Calculated properties

According to r²SCAN+rVV10, orthorhombic Ba1 Sn2 Te3 in Pmc2_1 has a nearest neighbours (Sn–Te) of 2.92 Å and a nearest neighbours (Ba–Te) of 3.49 Å.
According to r²SCAN, triclinic Na2 O2 Ra2 S4 U1 in P-1 has a nearest neighbours (U–O) of 1.90 Å, a nearest neighbours (Na–O) of 2.38 Å, a nearest neighbours (U–S) of 2.67 Å and a nearest neighbours (Ra–O) of 2.85 Å.